GaN, (Li_i + Mg_Ga) complex, charge 0, atom: Li with 3 N at 1.94 to 2.00 Å, 1 Mg at 2.30 Å and 5 Ga at 2.32 to 2.46 Å, part of the defect / r²SCAN ΔSCF (remark: such values missed their lab check, which had only other elements) / Li 1s core-level shift with respect to Li_Ga in the -2 charge state 3.51 eV / initial-state component of the Li 1s XPS chemical shift, referenced to lithium substituting for gallium in the -2 charge state 3.95 eV / final-state relaxation contribution to the Li 1s BE shift (reference: Li on the Ga sublattice at charge -2) -0.44 eV
baddeleyite-type HfO2, (Li_i + Al_Hf) complex, charge 0, atom: Li with 5 O at 1.89 to 2.07 Å, 1 Al at 2.37 Å and 1 Hf at 2.72 Å, part of the defect / PBEsol ΔSCF on r²SCAN geometries (remark: such values missed their lab check, which had only other elements) / Li 1s core-level shift with respect to Li_Hf in the -3 charge state 0.42 eV